Calculated properties

Crystal, System, Method, "Bader atomic charge of the Mo atom taking part in the reaction, at the transition state [e]", "Bader atomic charge of the C atom taking part in the reaction, at the transition state [e]", "Bader atomic charge of the H atom taking part in the reaction, at the transition state [e]"
bare Mo(110), "reaction Hf(NMe2)4 → C8H23HfN4* + H* (by C-H scission; Hf(NMe2)4 = tetrakis(dimethylamido)hafnium) at a full inhibitor layer of 3-hexyne (bound by hexyne → C6H9* + ½ H2; 3.3 per nm²), less one molecule per cell,, 1.54 nm² cell", r2SCAN+rVV10, 0.20, 0.30, -0.20